amorphous In-Ga-Zn oxide (In:Ga:Zn = 3:2:1), Ga atom (bonded to 4 O; 3.58 Å from the defect) at an O vacancy (charge +2; the missing O was bonded to 2 In, 1 Ga and 1 Zn; nearest metals In at 2.3 Å, In at 2.3 Å, Ga at 2.3 Å, Zn at 2.4 Å and Ga at 3.6 Å)
functional: LAK on r2SCAN geometries
remark: such values missed their lab check; a learned potential made the glass; includes a lasting rearrangement of the glass
quadrupole coupling C_Q of ⁷¹Ga: 25.2 MHz

cubic Y₂O₃, Y vacancy (VY), on the Y site with 6 O neighbours at a mean 2.28 Å, net spin 3 μB at charge +2 and 2 μB at charge +1
functional: hybrid DFT (HSE06)
remark: the spin is unsure
mass-weighted displacement ΔQ between the charge states (+2/+1): 2.68 amu^½ Å
largest displacement of an atom between the charge states (+2/+1): 0.18 Å

MgAl₂O₄ spinel, interstitial Ar (Arᵢ)
functional: hybrid DFT (HSE06)
remark: not converged with the cell's size; a lower state may be missing; the carriers may be the host's own; a charge may not be stable; the host's gap may be too narrow; this method missed its lab check
transition level above valence band (+1/0): 2.74 eV
transition level below conduction band (+1/0): 4.44 eV

wurtzite AlN, substitutional Ca on the Al site complexed with substitutional Li on the Al site (CaAl–LiAl), in its lowest form at each charge
functional: DFT (r2SCAN)
remark: the pair may not be bound; its two charges lie on unlike sites or axes; not checked against measurements
transition level above valence band (-2/-3): 2.15 eV
pressure coefficient of the transition level's height above the valence band (-2/-3): 6 meV/GPa
pressure coefficient of the transition level's depth below the conduction band (-2/-3): 36 meV/GPa

SiH2(NEt2)2 adsorbed on Ge(100)-(2×1), with one OH and one H on each dimer, and every OH on the same side of the row, coverage 0.39 per nm², intact
functional: HSE06-D3//r2SCAN+rVV10
remark: not checked against measurements; at best metastable, as a reacted form is lower in r2SCAN+rVV10
adsorption energy (negative if bound): -0.90 eV

ZnTe (zinc telluride) [F-43m, no. 216], substitutional Ge on the Zn site (GeZn), net spin 1 μB at charge +1 and 0 μB at charge 0
functional: DFT (r2SCAN)
remark: this method missed its lab check
transition level above valence band (+1/0): 0.58 eV
transition level below conduction band (+1/0): 1.22 eV

rupture of the Ge–H bond on acid (H₃O⁺) hydrolysis of GeH₃-H in water, 3 further explicit waters, etchant at 1 mol/L, direct path with no adduct
functional: ωB97M-V/SMD//B3LYP-D4
remark: this method missed its lab check; the change with temperature is unreliable; ωB97M-V's barriers for Ge and SiGe are far above those from measured etch rates
Gibbs energy barrier at 80 °C (largest rise from the reactants or any minimum reached first): 152.6 kJ/mol
log10 of the Eyring rate per bond in s⁻¹ (80 °C, 1 mol/L of etchant): -9.7
Gibbs energy barrier at 160 °C (largest rise from the reactants or any minimum reached first): 164.2 kJ/mol
log10 of the Eyring rate per bond in s⁻¹ (160 °C, 1 mol/L of etchant): -6.8

hydroxylated α-Al2O3(0001), with 15.3 bridging OH per nm², C atom (in C13H17HfO; bonded to H and 2 C; one of 3 alike) of the adsorbed product of the step O-H* + Hf(MeCp)2Me(OMe) → O-Hf(MeCp)2(OMe)* + CH4, coverage 0.73 per nm²
functional: r2SCAN ΔSCF on r2SCAN+rVV10 geometries
remark: not checked against measurements; the product may have lower forms
core-level C 1s binding-energy shift (relative to C bonded to H, 2 C and Hf in gaseous Hf(MeCp)2Me(OMe), a mean over 4 such atoms): -2.63 eV
initial-state part of the C 1s shift (relative to C bonded to H, 2 C and Hf in gaseous Hf(MeCp)2Me(OMe), a mean over 4 such atoms): -1.92 eV
final-state (screening) part of the C 1s shift (relative to C bonded to H, 2 C and Hf in gaseous Hf(MeCp)2Me(OMe), a mean over 4 such atoms): -0.71 eV

amorphous InGaZnO4, O atom (bonded to 1 In, 1 Ga and 1 Zn; 3.24 Å from the defect) at an O vacancy holding one H (charge -1; as H on metal; the missing O was bonded to 3 In and 1 Zn; nearest metals In at 1.7 Å, Zn at 1.7 Å, In at 2.1 Å, In at 2.5 Å and Ga at 3.6 Å)
functional: DFT (r2SCAN)
remark: such values missed their lab check; a learned potential made the glass; it may ionize in a larger cell; metals trap two of the electrons, and in HSE06 such forms are almost never as stable as charge +1
quadrupole coupling C_Q of ¹⁷O: 4.46 MHz
field-gradient asymmetry η: 0.44

amorphous oxide of Ga and Zn in the atomic ratio 1:1, Ga atom (bonded to 4 O; 3.84 Å from the defect) at an O vacancy holding one H (charge +1; as H on metal; the missing O was bonded to 2 Ga and 1 Zn; nearest metals Ga at 1.8 Å, Zn at 2.0 Å, Ga at 3.1 Å, Ga at 3.5 Å and Zn at 3.6 Å)
functional: DFT (r2SCAN)
remark: such values missed their lab check; a learned potential made the glass
quadrupole coupling C_Q of ⁷¹Ga: 17.4 MHz
field-gradient asymmetry η: 0.17

W monomer on Mo(110) with a quarter of the first-layer atoms replaced by Zr
functional: r2SCAN+rVV10
remark: the added element's arrangement is assumed
distance to the nearest Mo atom (at the easiest hop's saddle): 2.23 Å
height above the clean surface's outermost atom (at the easiest hop's saddle): 1.61 Å
Bader charge (at the easiest hop's saddle): -0.40 e
magnitude of its Hirshfeld spin moment (at the easiest hop's saddle): 0.00 μB

gas-phase dissociative ionization e⁻ + PdCpH → PdCp⁺ + H + 2 e⁻
functional: PBE0-D3(BJ)//ωB97X-D3(BJ)
remark: not checked against measurements
thermochemical threshold energy at 0 K: 9.21 eV

monoclinic ZrO₂, substitutional Cl on the O site complexed with substitutional Mg on the Zr site (ClO–MgZr), charge +3, on the O site with 3 Zr at 2.05 to 2.16 Å, atom: Mg with 5 O at 1.94 to 2.18 Å and 1 Cl at 2.44 Å, part of the defect
functional: HSE06 ΔSCF on r2SCAN geometries
remark: such values missed their lab check, which had only other elements; the frozen core may make Mg's shifts 10 to 20% too large
core-level Mg 2p binding-energy shift (relative to Mg on Zr's site at charge -2): 1.03 eV

amorphous In-Ga-Zn-O (In:Ga:Zn = 1:4:1), O atom (bonded to 1 In and 2 Ga; 3.14 Å from the defect) at an O vacancy (charge +2; the missing O was bonded to 1 In and 3 Ga; nearest metals Ga at 2.1 Å, Ga at 2.2 Å, Ga at 2.3 Å, In at 2.5 Å and Ga at 3.1 Å)
functional: DFT (r2SCAN)
remark: such values missed their lab check; a learned potential made the glass; includes a lasting rearrangement of the glass
quadrupole coupling C_Q of ¹⁷O: 5.19 MHz
field-gradient asymmetry η: 0.50

the gas-phase protolysis MoH2Cp2 + H2O2 → MoH(OOH)Cp2 + H2
functional: transition-state theory with Eckart tunneling on r2SCAN-D4//ωB97X-D3(BJ)
remark: the same calculation in ωB97M-V missed its lab check on rates
log10 of the rate constant in cm³ molecule⁻¹ s⁻¹ (100 °C, high-pressure limit): -37.1
log10 of the rate constant in cm³ molecule⁻¹ s⁻¹ (200 °C, high-pressure limit): -32.2
log10 of the rate constant in cm³ molecule⁻¹ s⁻¹ (300 °C, high-pressure limit): -28.9
log10 of the rate constant in cm³ molecule⁻¹ s⁻¹ (400 °C, high-pressure limit): -26.5

W/Ti(0001) (single adatom, 1.5% biaxial tensile strain)
functional: DFT (PBEsol)
remark: functionals disagree on its spin
distance to the nearest Ti atom (at its lowest site): 2.37 Å
height above the clean surface's outermost atom (at its lowest site): 1.54 Å
magnitude of its Hirshfeld spin moment (at its lowest site): 0.01 μB

the reaction Rh(MeCp)(chd)* → Rh(cyclo[CH2CHCHCHCHCH])(MeCp)* + H* on Rh(211) precovered with 1.7 (MeCp) per nm², 1.78 nm² cell, chd: 1,3-cyclohexadiene
functional: rev-vdW-DF2
remark: the layer has a lower arrangement that the search missed; the barrier may be too high, as the path starts above the reactants' lowest state; the saddle has no imaginary mode on a rigid slab; DFT didn't follow the whole path
C-H distance in the transition state (breaking bond): 1.11 Å
net Bader charge on the adsorbate in the transition state: -0.26 e
zero-point correction to the forward barrier: -0.07 eV

low-cristobalite SiO₂(101) (single-silanol coverage: 4.9 nm⁻²), band of the skeletal bend at CH bonded to two C and Hf (mixed with the bend of CH bonded to two C and Hf; skeletal bend at Hf bonded to six C and two O; the highest in wavenumber of 3 such; one mode per cell) at the reacting site after the step O-H* + Hf(MeCp)2Me(OMe) → O-Hf(MeCp)Me(OMe)* + MeCpH, 1.6 nm² cell
functional: DFT (PBEsol)
remark: not checked against measurements; the product may have lower forms; rough, from few k-points
infrared intensity (per cell, summed over both in-plane directions): 7.4 km/mol

IrSi [Pnma], Ca on Si's site, rich limits set by the pure elements or spontaneous vacancies, ignoring other compounds
functional: PBEsol on r2SCAN geometries
remark: not checked against measurements; may not be converged with the cell's size
solution energy (Ir-rich, Ca from bulk Ca): 1.40 eV
solution energy (Si-rich, Ca from bulk Ca): 2.85 eV

HfC (hafnium carbide) [Fm-3m, no. 225], Ni diffusion via vacancies, on Hf's site, paired with a vacancy of Hf
functional: RPBE on r2SCAN geometries
remark: not checked against measurements; a lower path may be missing; activation energies built on it missed their lab check
migration barrier (in all three dimensions): 4.61 eV
top of the highest hop in which the guest moves (above the lowest guest-vacancy pair): 3.20 eV

a single Al adatom on Cu(100) under 1.5% of biaxial tension
functional: r2SCAN+rVV10
energy change on exchange with a surface atom: -0.171 eV

pristine NiSi(010) in the Pnma setting with b as the smallest lattice parameter, Hf atom (bonded to 4 N) of intact adsorbed Hf(NEtMe)4, coverage 0.44 per nm²
functional: r2SCAN ΔSCF on r2SCAN+rVV10 geometries
remark: its lab check passed, but had no case like this; the thin slab distorts; the surface is metastable, as it has a lower form; its calibration, in a metal, may not carry over; less sure for a transition metal in a compound
core-level Hf 4f7/2 binding energy (from the Fermi level, calibrated to one measured line): 16.41 eV

gaseous hafnium tetrachloride (HfCl4), Cl atom (bonded to Hf; one of 4 alike), isolated molecule
functional: all-electron r2SCAN ΔSCF on r2SCAN+rVV10 geometries
remark: its lab check passed, but lacked some of these elements
core-level Cl 2p3/2 binding-energy shift (relative to Cl bonded to H in gaseous HCl): -1.22 eV

amorphous Ta₂O₅ surface with OH at an areal density of 4.7 nm⁻², N atom (in C9H17N2Zr; bonded to 2 C and Zr; one of 2 alike) of the adsorbed product of the step O-H* + ZrCp(NMe2)3 → O-Zr(C5H5)(NMe2)2* + HNMe2, coverage 0.79 per nm²
functional: PBEsol ΔSCF on r2SCAN+rVV10 geometries
remark: its lab check passed, but had no case like this; one small patch, and a learned potential made the glass; the surface is metastable, as it has a lower form; the product may have lower forms
core-level N 1s binding energy (from the vacuum level of the adsorbate-free surface, calibrated to one measured line): 402.82 eV